First-principles data

1. rhombohedral Ca<sub>2</sub>NBr (calcium nitride bromide) in R-3m: hybrid DFT (HSE06) calculated least direct gap 3.55 eV
2. layered polysilane (SiH): hybrid DFT (HSE06) calculated least direct gap 3.04 eV